Calculated properties

[rev-vdW-DF2] reaction CH3I* → CH3* + I* on Al-terminated D023-ZrAl3(110): length of the breaking C-I bond in the transition state = 2.64 Å, ν_imag of the transition state (magnitude, slab frozen) = 296 cm⁻¹, transition-state net Bader charge of the adsorbate = -0.54 e, ΔE_ZPE‡ for the forward reaction = -0.06 eV